Crystal & Method & Adatom–Ta bond length (shortest) at the most stable site [Å] & Elevation above the unadsorbed surface's outermost atom at the energetically lowest site [Å] & net Bader charge at the lowest-energy adsorption site [e] & Hirshfeld spin moment (absolute value) of the adsorbed atom at its global-minimum adsorption site [μ_B] \\
\hline
lone Al adatom on 1.5% biaxially compressed Ta(110) & r2SCAN+rVV10 & 2.63 & 1.92 & 0.15 & 0.00 \\